Computed values

Calculations on a surface Hf atom (bonded to 6 O, and to C of the adsorbate; 2.0 Å below the adsorbate-free surface's top heavy atom) beside intact adsorbed hexafluoroacetylacetone (enol) on hydroxyl-terminated monoclinic HfO2 (-111) (terminal OH: 2.3 nm⁻², bridging OH: 2.3 nm⁻², H2O: 2.3 nm⁻²) (adsorption density 0.76 nm⁻²) with HSE06 ΔSCF on r2SCAN+rVV10 geometries (remark: its lab check passed, but had no case like this; at best metastable, as a reacted form is lower; a bond of the surface opens; less sure for a transition metal in a compound) yield a Hf 4f7/2 BE shift from the substrate signal of 0.11 eV.